DFT results

GW (G₀W₀@r2SCAN) predicts that BeCd₃SeTe₃ (Pmm2, no. 25) has a theoretical minimum direct band gap of 1.817 eV. hybrid DFT (HSE06) predicts that CdGa₄P₄Se (R3m, no. 160) (uniaxially strained by +0.5% along [0001]) has a theoretical minimum direct band gap of 2.120 eV. hybrid DFT (HSE06) gives YAuTe2 (R-3m) a theoretical minimum direct band gap of 2.277 eV, a hole eff. mass (directional harmonic avg.) of 0.323 m₀, an isotropic shear modulus μ (Hill approximation) of 8.09 GPa, a Young's modulus E in the Hill approximation of 22.64 GPa and a polycrystalline Poisson's ratio ν (Hill average) of 0.400. hybrid DFT (HSE06) predicts that K2HgSnSe4 (I-42m) has a theoretical minimum direct band gap of 2.387 eV. GW (G₀W₀@PBEsol) predicts that NaCaP (P6̄2m, no. 189) has a theoretical minimum direct band gap of 2.322 eV. DD-r2SCANH gives ZnSiN2 (R-3m) (+0.5% uniaxial strain along [0001]) a theoretical minimum direct band gap of 4.602 eV. HSEsol gives ScCuSnS3 (P21/m) a theoretical minimum direct band gap of 1.996 eV. DFT (PBEsol) gives ordered BaSe₀.₂₅Te₀.₇₅ (Pmmm, no. 47) (biaxially strained by -2.4% in the (001) plane, cell otherwise fixed) a theoretical minimum direct band gap of 1.336 eV. r2SCANh predicts that AgPbTeF (P4/nmm, no. 129) (pressurized to 3 GPa) has a theoretical minimum direct band gap of 2.335 eV. BLYP+D3 gives 4H-zinc(II) sulfide (pressurized to 7.5 GPa) a theoretical minimum direct band gap of 2.916 eV. Experimentally, ZnS (4H, P63mc) at ambient pressure has a band gap of 3.85 eV. DD-RSH-CAM gives MgAl2TiO6 (R3) (-3.6% uniaxial strain along [0001]) a theoretical minimum direct band gap of 7.021 eV. DFT (PBEsol) gives Mg₂HfO₄ (C2/m, no. 12) a theoretical minimum direct band gap of 3.742 eV. DFT (r2SCAN) predicts that tungstic oxide (P4̄2₁m, no. 113) (biaxially strained by -0.75% in the (001) plane) has a theoretical minimum direct band gap of 1.470 eV. In the lab, unstrained WO3 (P21/c) shows a smallest direct gap of 3.5 eV (direct optical gap, photoelectrochemical). HISS gives MgSc₂GeO₆ (R3, no. 146) (lattice parameters set to MgSc₂SnO₆ values) a theoretical minimum direct band gap of 6.530 eV. LDA (VWN) predicts that layered antiperovskite Li₇O₂Br₃ (I4/mmm, no. 139) has a theoretical minimum direct band gap of 4.617 eV. r2SCAN+rVV10 gives GeBiTe2Se (C2) (+0.5% biaxial strain in the (001) plane) a theoretical minimum direct band gap of 0.463 eV. r2SCAN0 gives Si₇C (I4̄2m, no. 121) a theoretical minimum direct band gap of 1.732 eV. HISS gives ordered W₀.₇₅Mo₀.₂₅SO (Pm, no. 6) (-3% uniaxial deformation along [100], cell otherwise fixed) a theoretical minimum direct band gap of 2.134 eV. hybrid DFT (HSE06) predicts that CsZnInBr2Cl4 (C2) has a theoretical minimum direct band gap of 4.656 eV. hybrid DFT (HSE06) predicts that NaCu₃Se₂ (P3̄m1, no. 164) has a theoretical minimum direct band gap of 2.329 eV. hybrid DFT (HSE06) predicts that HgAl₄As₄Se (R3m, no. 160) has a theoretical minimum direct band gap of 1.908 eV. PBE0 predicts that ordered Sn₀.₅Ge₀.₅S₀.₂₅Te₀.₇₅ (R3m, no. 160) (biaxially strained by +3% in the (0001) plane) has a theoretical minimum direct band gap of 1.310 eV. sX-LDA predicts that ordered PbS₀.₂₅Se₀.₂₅Te₀.₅ (R3m, no. 160) (pressurized to 3 GPa) has a theoretical minimum direct band gap of 0.590 eV. HSE06+D3 gives PbBrI (R3̄m, no. 166) (biaxially strained by -1% in the (0001) plane) a theoretical minimum direct band gap of 2.945 eV, a strain energy per atom of 0.756 meV per atom and an average of the two in-plane principal stresses (tension taken as positive) of -0.296 GPa. hybrid DFT (HSE06) predicts that Zn2AlBiO6 (R3) (-2% biaxial strain in the (11-20) plane) has a theoretical minimum direct band gap of 2.603 eV. hybrid DFT (HSE06) predicts that InGa₃BP₅ (R3m, no. 160) has a theoretical minimum direct band gap of 0.888 eV and a hole eff. mass (directional harmonic avg.) of 0.289 m₀. optB86b-vdW gives Al₃AsSb₂ (I4̄m2, no. 119) (biaxially strained by -3.6% in the (001) plane) a theoretical minimum direct band gap of 0.900 eV. DD-RSH-CAM gives ordered Ga₀.₂₅Al₀.₇₅As₀.₇₅Sb₀.₂₅ (Cm, no. 8) (biaxially strained by -1% in the (100) plane) a theoretical minimum direct band gap of 1.699 eV. MVS predicts that 4H-SnS2 (P63mc) (at 1.5 GPa) has a theoretical minimum direct band gap of 2.340 eV. When SnS2 (CdI2 type (C6), P-3m1) at ambient pressure is measured, the smallest direct gap is 2.88 eV (direct transition, optical absorption). HSE06+D3(BJ) predicts that In₂Se₂S (Cm, no. 8) has a theoretical minimum direct band gap of 1.801 eV and a hole eff. mass (directional harmonic avg.) of 0.893 m₀. DFT (PBEsol) predicts that Zn₃Se₂Te (Imm2, no. 44) (biaxially strained by +1.5% in the (001) plane) has a theoretical minimum direct band gap of 1.005 eV. hybrid DFT (HSE06) predicts that ordered Mg₀.₅Hg₀.₅Te (Pmn2₁, no. 31) (lattice parameters set to MgCdTe₂ values) has a theoretical minimum direct band gap of 1.299 eV.